Computed values

clean Sc₂O₃(111) surface of the bixbyite phase, ligand transfer O* + SOCl2 → O-SOCl* + Cl*, which hands Cl to a top Sc atom (originally bonded to 5 O), 1.67 nm² cell; HSE06-D3(BJ)//r2SCAN+rVV10 (remark: not checked against measurements; the ligand ends on another atom); reaction energy ΔEr from the isolated reactants to the product: -3.39 eV; reaction energy from the separated reactants to the product, at the best site found: -3.57 eV
hafnium zirconate [Pc], vacancy–H defect pair (V_O–Hᵢ), on the O site with 2 Hf + 1 Zr neighbours at a mean 2.11 Å, net spin 1 μB at charge +2 and 0 μB at charge +1, in a metastable form at charge +1; DD-r2SCAN (remark: one charge is never the lowest (negative U); the pair isn't bound at some charges; the host also self-traps holes; such values missed their lab check); vertical optical emission energy, defect to valence band, charge +1 before capture: 3.54 eV; vertical photoionisation energy for hole release from charge state +2: 5.41 eV
gas-phase dissociation AsH(OiPr)2 → AsH(OiPr) + OiPr; ωB97M-V//ωB97X-D3(BJ) (remark: not checked against measurements); bond dissociation energy at 0 K: 3.14 eV
the reaction CO2* → CO* + O* on Al-terminated D023-ZrAl3(110); r2SCAN+rVV10//rev-vdW-DF2 (remark: not checked against measurements); energy change of the surface reaction, each species adsorbed on its own: -1.18 eV
reaction of HF with Ti(OH)₃–OTi(OH)₃ (model compound for TiO₂) that cleaves the Ti–O linkage in aqueous solution, 3 further explicit waters, etchant at 1 mol/L, a path on which the metal first binds the new group; PBE0-D3(BJ)/SMD//B3LYP-D4 (remark: this method missed its lab check; the change with temperature is unreliable; the metal has fewer neighbors than in many solids, so may react far more easily than its film; the metal may hold too few waters; ωB97M-V's barriers on metals are below measured ones; forms with a further bridge, which can be much lower, were left out); log₁₀(k_TST/s⁻¹) per bond (80 °C, [etchant] = 1 M): 4.9
ionization of [Sn(C₂H₆O₇P₂)(H₂O)₂] in water to its conjugate base [Sn(C₂H₆O₇P₂)(OH)(H₂O)]⁻ and H⁺, ligand, in any protonation state: 1-hydroxyethane-1,1-diphosphonate; ωB97M-V/SMD//B3LYP-D4 with 12 explicit outer waters (remark: this method missed its lab check; the method's mean absolute error on like measurements is 1.6 log units); ionisation constant pKa at 25 °C: 4.7; standard reaction Gibbs energy at 25 °C: 26.7 kJ/mol
wurtzite AlN [P63mc], Ru on Al's site, charge -2, spin 3/2, about C3v symmetry, nucleus: Al with 4 N at 1.88 to 1.89 Å, 5.23 Å from the atom with the most spin; r2SCAN on HSE06 geometries (remark: the isotropic part lacks core polarization); ²⁷Al isotropic hyperfine coupling constant: 2.35 MHz; ²⁷Al anisotropic hyperfine constant b (A∥ = a + 2b): 0.27 MHz
the gas-phase dissociation ScEt3⁻ (rearranged) → ScEt2⁻ + C2H5; ωB97M-V//ωB97X-D3(BJ) (remark: not checked against measurements); E_diss at 0 K: 2.44 eV